First-principles data

r²SCAN+rVV10 gives an unsupported 3-cation-layer (100) slab cleaved from ferroelectric o-Hf0.5Zr0.5O2 (Pca21) (adsorbate-free, polar along c, Hf and Zr ordered in alternate layers) (remark: not checked against measurements; it may have no barrier to the lower form; only metastable) a normalised mid-film polar displacement δ/δ_bulk along the bulk displacement direction of 54 %, an in-plane polar displacement of cations relative to anions at the film centre (magnitude) of 0.156 Å and a relative cation–anion displacement at the centre of the film (positive for cations shifted towards the positive surface) of 0.025 Å.